Simulation summary

formula	space group	case	theory	remark	formation energy E_f [eV]
Ca4Sn3GeN8	R-3m	neutral Ca vacancy (site 1 of 2), 32-atom cell, from the pure elements	DFT-PBEsol	doubtful	5.34
Al₅PAsSb₃	R3m, No. 160	V_Al⁰ (next to 4 Sb), 40-atom cell, from the pure elements	DFT (r2SCAN)	doubtful	2.60
Mg2CdZn5O8	P3m1	neutral Zn interstitial, 48-atom cell, from the pure elements	hybrid DFT (HSE06)	-	1.56
FeMn₃Si₄	R3, No. 146	V_Fe⁰, 32-atom cell, from the pure elements	SevenNet-0 (machine-learned potential)	-	1.45